Computed values

an N vacancy near the interface of Si3N4 on Si(111) (4.2 Å into the amorphous Si3N4 from interface 2, at a site bonded to 3 Si) was studied in HISS (remark: one site in one model; shallow levels aren't counted; includes a wider rearrangement of the stack), where its thermodynamically stable charge state with the Fermi level at the Si valence band maximum equals 1 e and its stable charge state at the Si CBM equals 0.00 e. a Si dangling bond (backed by two Si and one O) near the interface of SiO2 on Si(001) (model 3) (0.8 Å into the Si from interface 2) was studied in HISS (remark: one site in one model; shallow levels aren't counted), where its thermodynamically stable charge state with the Fermi level at the Si valence band maximum equals 1 e and its stable charge state at the Si CBM equals 0.00 e. an O vacancy near the interface of Hf0.5Zr0.5O2/SiO2 on Si(001) (3.7 Å into the amorphous Hf0.5Zr0.5O2 from interface 3, the second interface of SiO2 with Hf0.5Zr0.5O2, at a site bonded to 2 Hf + 1 Zr) was studied in r²SCAN (remark: one site in one model; shallow levels aren't counted; a lower structure may be missing), where its thermodynamically stable charge state with the Fermi level at the Si valence band maximum equals 2 e and its stable charge state at the Si CBM equals 0.00 e. an O vacancy with added F near the interface of Al2O3 on Si(001) (0.2 Å into the amorphous Al2O3 from interface 1, the upper (001) face of Si against Al2O3) was studied in HSE06 (remark: one site in one model; shallow levels aren't counted), where its thermodynamically stable charge state with the Fermi level at the Si valence band maximum equals 1 e and its stable charge state at the Si CBM equals -1 e. Within r²SCAN, a Si dangling bond back-bonded to two Si atoms and one O atom near the interface of the HfO₂/nitrided SiO₂/Si(001) stack (0.4 Å into the Si from interface 1, the upper (001) face of Si against SiO2) (remark: one site in one model; shallow levels aren't counted) is found to have a thermodynamically stable charge state with the Fermi level at the Si valence band maximum of 1 e and a stable charge state at the Si CBM of 0.00 e. an O vacancy with added 2 H near the interface of HfO2 on Si(001) (0.3 Å into the amorphous HfO2 from interface 1, the upper (001) face of Si against HfO2) was studied in HISS (remark: one site in one model; shallow levels aren't counted; the passivant doesn't stay bonded at the defect; its depth differs with its charge), where its thermodynamically stable charge state with the Fermi level at the Si valence band maximum equals 4 e and its stable charge state at the Si CBM equals 0.00 e. Within HISS, a near-interface Si dangling bond backed by three Si, Si₂N₂O on Si(001) (1.0 Å into the Si from interface 2) (remark: one site in one model; shallow levels aren't counted) is found to have a thermodynamically stable charge state with the Fermi level at the Si valence band maximum of 1 e and a stable charge state at the Si CBM of -1 e. Within r²SCAN, interstitial H in the Si₄O₅N₂/Si(001) interface region (0.4 Å into the Si from interface 2, bonded to 1 Si at charge +1, bonded to 1 Si at charge -1) (remark: one site in one model; shallow levels aren't counted) is found to have a thermodynamically stable charge state with the Fermi level at the Si valence band maximum of 1 e and a stable charge state at the Si CBM of 0.00 e. Si_2O≡Si dangling bond near the interface in Si(001)/SiO₂/Al₂O₃ (0.6 Å into the Si from interface 1, the upper (001) face of Si against SiO2) was studied in HSE06 (remark: one site in one model; shallow levels aren't counted), where its thermodynamically stable charge state with the Fermi level at the Si valence band maximum equals 1 e and its stable charge state at the Si CBM equals 0.00 e. Within r²SCAN, Si_2O≡Si dangling bond near the interface in Si(001)/SiO₂/ZrO₂ (0.6 Å into the Si from interface 1, the upper (001) face of Si against SiO2) (remark: one site in one model; shallow levels aren't counted) is found to have a thermodynamically stable charge state with the Fermi level at the Si valence band maximum of 1 e and a stable charge state at the Si CBM of 0.00 e.